First-principles data

At the MACE-MPA-0 (machine-learned potential) level, ScPtGa [P6$_{3}$/mmc] shows a formation energy of -1.04 eV per atom. According to r2SCAN, Ba5MgS6 [C2/m] has a formation energy of -2.21 eV per atom. According to r²SCAN+rVV10+SOC, Hg2GeSiSb4 [I-4] has a formation energy of 0.09 eV per atom. According to SevenNet-0 (machine-learned potential), AgScSnO4 [I-4] has a formation energy of -1.79 eV per atom.